The interstitial-interstitial B–O complex in copper [Fm-3m] (108-site supercell, 4.26 Å apart, sharing no host neighbours, B beside 6 Cu, O beside 6 Cu) was studied in r2SCAN (remark: not checked against measurements; the lone B has another site of nearly the same energy; may not be converged with the k-mesh), where its binding energy (positive if they attract) equals 0.045 eV.